formula & space group & functional & remark & E_f [eV per atom] & measured \\
\hline
RbScGeBr6 & P312 & r2SCAN+D3(BJ) & - & -1.70 & - \\
ScTi₂PtN (scandium titanium platinum nitride) & I4/mcm & SevenNet-0 (machine-learned potential) & - & -1.24 & - \\
Ti₂Se (titanium selenide) & P6₃/mmc & LDA & - & -0.80 & - \\
Ba₂SrTi₃O₉ (barium strontium titanium oxide) & P3m1 & MACE-MPA-0 (machine-learned potential) & - & -3.25 & - \\
ZrTiGe & P-62m & BLYP & doubtful: it includes the strain energy of another functional's geometry & -0.61 & - \\
Co2NiSi3 & C2/m & rVV10 & doubtful: it includes the strain energy of another functional's geometry & -0.26 & - \\
Tl2SeI4 & I4/mmm & PBEsol & - & -0.50 & - \\
SrPtGe2 & R-3m & MACE-MPA-0 (machine-learned potential) & - & -0.70 & - \\
Cs₅RbCl₂Br₄ & C2/m & r2SCAN & - & -2.15 & - \\
CuInSe₂ (copper indium selenide) & P3m1 & LDA & doubtful: it includes the strain energy of another functional's geometry & -0.33 & CuInSe2 (I-42d): formation enthalpy -200 kJ/mol, or -0.52 eV/atom \\
MnP-type ZrTe & Pnma & LDA & doubtful: it includes the strain energy of another functional's geometry & -0.98 & - \\
Mg6TeS5 & Cm & HSE06+D3(BJ) & - & -1.43 & - \\
intermetallic Zr₅VAu₂ & P4̄m2 & r2SCAN & not the ground state & -0.33 & - \\
intermetallic ScZr₃ & P4/mmm & AM05 & - & 0.03 & - \\
Sr3W2O9 & R-3m & PBEsol & - & -2.75 & - \\
Nb₂V₄N₃ (niobium vanadium nitride) & C2 & r2SCAN & - & -1.02 & - \\
AgInS2 & P-4m2 & PBEsol & - & -0.42 & - \\
HfVGe₄ (hafnium vanadium germanide) & C2/m & r2SCAN & - & -0.14 & - \\
Ga₄AlP₄As & Imm2 & r2SCAN & - & -0.55 & - \\
Cs₆OTe₂ & Fm3̄m & MACE-MPA-0 (machine-learned potential) & - & -1.04 & - \\
MgCdSeTe & I2₁2₁2₁ & optPBE-vdW & - & -0.82 & - \\
CdHgBe₂Te₄ (cadmium mercury beryllium telluride) & P3m1 & HSE06 & - & -0.36 & - \\
intermetallic Rh₃Mg₂In & P4/mmm & PET-OMat-S (machine-learned potential) & - & -0.47 & - \\
intermetallic ScLa₂Y & P4/mmm & OFR2 & - & 0.08 & - \\
intermetallic Zr₃Au₂Ga & P4/mmm & PBEsol & - & -0.58 & - \\
Hf2Nb2CN3 & Pmmm & HSE06 & doubtful: it includes the strain energy of another functional's geometry & -1.40 & - \\
Ca2CdAl7 & P4mm & PBEsol & - & -0.20 & - \\
Sr₂Mg₂SiGe & Pmc2₁ & LDA & - & -0.53 & - \\
BaCdO₂ (barium cadmium oxide) & Pnma & SCAN+rVV10 & - & -2.14 & - \\
BaIn2 & P63/mmc & LDA & - & -0.61 & - \\
Sn2Pb2CGe3 & Pmm2 & PBEsol & - & 0.53 & - \\
LiRhF4 & Cmmm & RPA@r2SCAN & - & -2.13 & - \\